Computed values

AsBiSe (110) in Pnma, No. 62, 3.5 Å thick film
functional: HSE06
calculated E_g: 0.85 eV

LiSO₃F (lithium fluorosulfonate) in C2/m, No. 12
functional: rVV10
calculated E_g: 5.57 eV

Hf2GeN in P63/mmc, (11-20) surface, 6.4 Å film
functional: HSE06
calculated E_g: 0.00 eV

Co₂GeNi₂Si₃ (110) in Fmm2, No. 42, 11.0 Å thick film
functional: HSE06
calculated E_g: 0.00 eV